formula; case; functional; remark; result
2×1 reconstruction of the Si0.5Ge0.5 (100) surface terminated with one hydrogen per dimerized atom; reaction Ge-H* + Si2H6 → Ge-SiH2(SiH3)* + H2, 1.22 nm² cell; rev-vdW-DF2//r2SCAN+rVV10; "not checked against measurements; one random arrangement of the alloy"; "ΔE, separated reactants → adsorbed products -0.53 eV; energy of the separated products relative to the separated reactants -0.50 eV; by-product desorption energy 0.03 eV"
TiN(100) (clean surface); "reaction MoCl5 → MoCl4* + Cl* at a full inhibitor layer of pyrrole (bound by pyrrole → C4H4N* + ½ H2; 3.9 per nm²), less one molecule per cell,, 1.78 nm² cell"; rev-vdW-DF2//r2SCAN+rVV10; "not checked against measurements; the inhibitors move aside, over an unknown barrier"; ΔE, separated reactants → adsorbed products -2.73 eV
the reaction WF2* + H* → WF* + HF* on W(110); -; RPBE//rev-vdW-DF2; this method puts whole depositions too far uphill; reaction energy relative to isolated adsorbed species, without coadsorbate interactions 1.52 eV
bare Ru(0001) facet; "reaction C5H5* → C5H4* + H* (ligand's decomposition on a metal; following CpH → C5H5* + H), 1.01 nm² cell"; r2SCAN+rVV10; not checked against measurements; reaction energy (ΔE_rxn) 0.32 eV
reaction TiBr4* + Al* → TiBr3* + AlBr* on Al-terminated γ-TiAl(110); -; r2SCAN+rVV10//rev-vdW-DF2; "this method puts whole depositions too far uphill; the energy of spin polarization is rev-vdW-DF2's; the slab's lower magnetic state isn't used"; reaction energy relative to isolated adsorbed species, without coadsorbate interactions -0.61 eV
the reaction SiOC(CH3)(CHC(CH3)(O))* → acac* + Si* on Rh(211); acac: acetylacetonate; rev-vdW-DF2; not checked against measurements; reaction energy relative to isolated adsorbed species, without coadsorbate interactions 0.32 eV
CH3CH(CH3)N* → CH3C(CH3)N* + H* on Ni/Si-terminated NiSi(111); -; r2SCAN+rVV10//rev-vdW-DF2; not checked against measurements; reaction energy relative to isolated adsorbed species, without coadsorbate interactions -0.19 eV
the reaction CH3C(CH)O* + O* → CH3C(C)O* + OH* on Ni(111); -; optB88-vdW//rev-vdW-DF2; not checked against measurements; reaction energy relative to isolated adsorbed species, without coadsorbate interactions 0.21 eV
monoclinic HfO2(001) with 7.6 bridging OH nm⁻²; etch step *Hf + *OH + HF(g) + H2O(g) → *Hf-F + H2O(g) + H2O(g) (HF turning OH into H2O, with H2O as the proton's relay), 1.06 nm² cell; rev-vdW-DF2//r2SCAN+rVV10; "not checked against measurements; other bonds change too"; energy of reaction at the most favorable site found, from isolated reactants to desorbed products -0.44 eV
surface reaction IrCl(CO)2_ads → Ir(CO)2_ads + Cl_ads on single-crystal Ir(111); -; r2SCAN+rVV10//rev-vdW-DF2; this method puts whole depositions too far uphill; reaction energy relative to isolated adsorbed species, without coadsorbate interactions 0.13 eV
Al(CH3CH(CH2)CH3)2Cl* decomposition to Al(CH3CH(CH2)CH3)2* + Cl* on the Al termination of RuAl(100); -; optB88-vdW//rev-vdW-DF2; this method puts whole depositions too far uphill; reaction energy relative to isolated adsorbed species, without coadsorbate interactions 0.45 eV
surface reaction CH3NHCH2_ads → CH3NHCH_ads + H_ads on single-crystal Co(0001); -; optB88-vdW//rev-vdW-DF2; not checked against measurements; reaction energy relative to isolated adsorbed species, without coadsorbate interactions -0.03 eV
a-SiCN:H (39 at.% H, Si36N22C28H54); reaction Si-CH3 + H2O → Si-OH + CH4 of one molecule with one Si-CH3 bond, at one 1.87 Å bond picked as typical, with the attacked Si bonded to 1 H and 3 C, and the leaving C to 3 H and 1 Si at angles of 105°, 113° and 114° to the bond; rev-vdW-DF2 on r2SCAN+rVV10 geometries; "the same calculation in r2SCAN+rVV10 missed its lab check on reaction energies; the glass is a bond-switching model"; net reaction energy (zero at infinitely separated molecule and glass, byproduct evolved as free gas, exothermic negative) -1.16 eV
Pt (111), bare; "reaction MoO2Cl2 → MoO2Cl* + Cl* at a full inhibitor layer of aniline (bound by aniline → aniline*; 1.8 per nm²), 1.67 nm² cell"; optB88-vdW//r2SCAN+rVV10; not checked against measurements; ΔE, separated reactants → adsorbed products -1.65 eV
surface decomposition of CH3CH(CH3)NCH2* to CH3CH(CH3)NCH* + H* on the Si termination of CoSi2(111); -; rev-vdW-DF2; not checked against measurements; reaction energy relative to isolated adsorbed species, without coadsorbate interactions -0.19 eV
CHCCHCH(C)O(a) → CHCCH(a) + CCHO(a) on the molybdenum (111) surface; -; RPBE//rev-vdW-DF2; not checked against measurements; reaction energy relative to isolated adsorbed species, without coadsorbate interactions -0.76 eV
pristine C54-TiSi2(001); "reaction [C4H9S]* + Hf(NMe2)4 → NMe2* + [C4H9S]Hf(NMe2)3 (Hf(NMe2)4 = tetrakis(dimethylamido)hafnium) at a full inhibitor layer of butanethiol (bound by BuSH → C4H9S* + H*; 5.1 per nm²), less one molecule per cell,, 1.57 nm² cell"; optB88-vdW//r2SCAN+rVV10; "not checked against measurements; the slab has a lower form"; energy of the separated products relative to the separated reactants 1.30 eV
α-cristobalite SiO2(101) with 4.9 single silanols per nm²; "reaction O-SiMe2(NMe2)* + MeOH → O-SiMe2(OMe)* + HNMe2 (co-reactant's ligand exchange; following O-H* + SiMe2(NMe2)2 → O-SiMe2(NMe2)* + HNMe2; the grafted Si is bonded to one O of the surface), 1.63 nm² cell"; ωB97M-V//r2SCAN+rVV10 with a CCSD(T) cluster correction; "not checked against measurements; the by-product is still bonded"; pre-desorption reaction energy, from separated reactants to adsorbed products 0.26 eV
the reaction Co(tmeda)* → Co(CH3N(CH3)CH2CHN(CH3)CH3)* + H* on Al/Co-terminated CoAl(110); tmeda: tetramethylethylenediamine; RPBE//rev-vdW-DF2; "this method puts whole depositions too far uphill; may include the slab's own magnetism"; reaction energy relative to isolated adsorbed species, without coadsorbate interactions 0.45 eV
amorphous Si3N4 with 4.3 NH2 and 4.3 NH per nm²; "reaction N-H* + Ru(EtCp)2 → N-Ru(EtCp)* + EtCpH (Ru(EtCp)2 = bis(ethylcyclopentadienyl)ruthenium) at a full inhibitor layer of HCOOH (bound by HCOOH + NH2* → CHO2* + NH3; 4.3 per nm²), less one molecule per cell,, 1.16 nm² cell"; rev-vdW-DF2//r2SCAN+rVV10; "not checked against measurements; its edge-sharing tetrahedra may be unusually reactive; one patch of a glass that a learned potential made; the slab has a lower form"; ΔE, separated reactants → adsorbed products 0.91 eV
reaction ring-C6* → chain-C6* on Al/Sc-terminated Al3Sc(111); chain-C6: a chain of bare carbon atoms, ring-C6: a ring of bare carbon atoms; rev-vdW-DF2; not checked against measurements; reaction energy relative to isolated adsorbed species, without coadsorbate interactions 0.76 eV
silicon (100) surface in the 2×1 reconstruction with one chlorine atom at each end of every dimer; etch step (*Si)2(*SiCl)Si• + XeF2(g) → (*Si)2(*SiCl)SiF + XeF(g) (the dangling bond taking F from XeF2), 1.18 nm² cell; HSE06-D3(BJ)//r2SCAN+rVV10 with a ωB97M-V cluster correction; not checked against measurements; "energy of the separated products relative to the separated reactants -3.44 eV; energy change on forming the adsorbed products from the separated reactants -3.63 eV; desorption energy of the gas-phase product 0.19 eV"
surface reaction SiH3N(CH3)2(a) → N(CH3)2(a) + SiH3(a) on ZrSi2(021) terminated by Si (cell with c < a < b); -; r2SCAN+rVV10//rev-vdW-DF2; not checked against measurements; reaction energy relative to isolated adsorbed species, without coadsorbate interactions -1.25 eV
surface reaction C2H6_ads → C2H5_ads + H_ads on single-crystal Cu(111); -; optB88-vdW//rev-vdW-DF2; not checked against measurements; reaction energy relative to isolated adsorbed species, without coadsorbate interactions 1.00 eV
splitting of Al(C2H5)3Cl* into Al(C2H5)2Cl* + C2H5* on the mixed aluminum/rhodium-terminated RhAl(110) surface; -; rev-vdW-DF2; this method puts whole depositions too far uphill; reaction energy relative to isolated adsorbed species, without coadsorbate interactions -0.82 eV
RhCl(CO)2(a) + H(a) → Rh(CO)2(a) + HCl(a) step at the silicon-terminated (011) plane of the MnP-type phase of RhSi (indexed with b < a < c); -; RPBE//rev-vdW-DF2; this method puts whole depositions too far uphill; reaction energy relative to isolated adsorbed species, without coadsorbate interactions 0.39 eV
the reaction MoO(HCl)(NH)Cl* → MoO(NH)Cl* + HCl* on Mo/N-terminated β-Mo2N(001); -; optB88-vdW//rev-vdW-DF2; this method puts whole depositions too far uphill; reaction energy relative to isolated adsorbed species, without coadsorbate interactions -0.03 eV
(111) face of germanium capped with fluorine atoms; reaction H(g) + F* → HF(g) (abstraction by a radical) at a surface Ge atom, 1.25 nm² cell; HSE06-D3(BJ)//r2SCAN+rVV10; not checked against measurements; overall reaction energy, from separated reactants to separated products -1.26 eV
the reaction CH3C(CH2)CH3* → CH3C(CH2)CH2* + H* on Ru/Si-terminated CsCl-type RuSi(110); -; optB88-vdW//rev-vdW-DF2; not checked against measurements; reaction energy relative to isolated adsorbed species, without coadsorbate interactions 0.18 eV
splitting of adsorbed CH2CCH into adsorbed CH2CC and one hydrogen adatom on the nitrogen-terminated (10-11) plane of epsilon-phase TaN; -; optB88-vdW//rev-vdW-DF2; not checked against measurements; reaction energy relative to isolated adsorbed species, without coadsorbate interactions -0.01 eV
surface decomposition of CH3CHC* to CH2CHC* + H* on the Si termination of Mo3Si(110); -; optB88-vdW//rev-vdW-DF2; not checked against measurements; reaction energy relative to isolated adsorbed species, without coadsorbate interactions 0.38 eV
disordered RuO2 layer on Ru(0001), with 3.8 OH per nm² (a model of ruthenium's native oxide); "reaction O-H* + HfCl4 → O-HfCl3* + HCl at a full inhibitor layer of acetic acid (bound by AcOH + OH* → C2H3O2* + H2O; 3.8 per nm²), less one molecule per cell,, 1.57 nm² cell"; optB88-vdW//r2SCAN+rVV10; "not checked against measurements; its electronic state is in doubt; one patch of a glass that a learned potential made; other bonds change too; the reference layer relaxed to a lower form"; energy of the separated products relative to the separated reactants -1.22 eV